a-Sn0.59Hf0.29In0.12O1.94 by r2SCAN+rVV10 (remark: a learned potential made the glass) -> mass per unit volume 7.456 g cm⁻³, Young's modulus 138.215 GPa, mean coordination of the cations 6.084, mean nearest-neighbour bond distance 2.096 Å, energy of formation ΔE_f -2.320 eV atom⁻¹
a-Si0.67P0.2Zr0.13O2.1 by r2SCAN+rVV10 (remark: a learned potential made the glass; this method failed its lab check; its conductivities tend to be low) -> Allen–Feldman thermal conductivity κ_AF at T = 600 K 0.936 W/m-K